HISS predicts that a substitutional platinum dopant adjacent to lithium in an interstitial position in diamond cubic Si (N↑ − N↓ equivalent to 0 μB at q = +1 and 1 μB at q = 0) (remark: the spin is unsure) has a configuration-coordinate difference ΔQ between the q = +1 and q = 0 equilibrium geometries of 1.56 amu^½ Å and a max. atomic displacement, +1/0 of 0.09 Å.